{"formula": "GaIn3LuN5", "sg": "No. 160", "xc": "AM05", "electron band mass [mₑ]": 0.07}
{"formula": "Li2Na2Cs4Te3Se", "sg": "No. 42", "xc": "GGA-PBEsol", "electron band mass [mₑ]": 0.23}
{"formula": "ZnCaSrS3", "sg": "No. 15", "xc": "GGA-PBEsol", "electron band mass [mₑ]": 0.26}
{"formula": "Co4SbAs3S4", "sg": "No. 1", "xc": "GGA-PBEsol", "electron band mass [mₑ]": 2.52}
{"formula": "SnGe3SeS2Te", "sg": "No. 6", "xc": "rVV10", "electron band mass [mₑ]": 0.43}
{"formula": "InSbSTe2", "sg": "No. 12", "xc": "HSE06+D3(BJ)", "electron band mass [mₑ]": 0.26}
{"formula": "KCdBiCl6", "sg": "P312", "xc": "EV93", "electron band mass [mₑ]": 1.35}
{"formula": "FrScSe2", "sg": "P63/mmc", "xc": "r2SCAN+D3(BJ)", "electron band mass [mₑ]": 0.56}
{"formula": "TaBiPbBaO6", "sg": "No. 8", "xc": "LDA", "remark": "doubtful", "electron band mass [mₑ]": 0.61}
{"formula": "ZnLi2GeTe4", "sg": "No. 82", "xc": "SCAN+rVV10", "electron band mass [mₑ]": 0.57}
{"formula": "AlGaB2N4", "sg": "No. 38", "xc": "TASK", "remark": "doubtful", "electron band mass [mₑ]": 0.47}
{"formula": "Rb2K2CsF5", "sg": "No. 12", "xc": "r2SCAN+D3(BJ)", "electron band mass [mₑ]": 0.48}
{"formula": "Be2LiNaSb2", "sg": "No. 164", "xc": "TASK", "remark": "doubtful", "electron band mass [mₑ]": 0.38}
{"formula": "GaAl4As3P2", "sg": "R3m", "xc": "optPBE-vdW", "electron band mass [mₑ]": 0.16}
{"formula": "AuCs5S2Se", "sg": "No. 123", "xc": "HSE", "electron band mass [mₑ]": 0.44}
{"formula": "Pb3BaF8", "sg": "No. 221", "xc": "GGA-PBEsol", "electron band mass [mₑ]": 1.03}